hybrid DFT (HSE06) run on Ni1 Ti1 V3 Zn1 (I4/mmm) (remark: doubtful: the cell and its end members may not have kept one structure) finished: E_mix (ref. Ti4NiZn and V4NiZn, both P4/mmm) = 60.43 meV/atom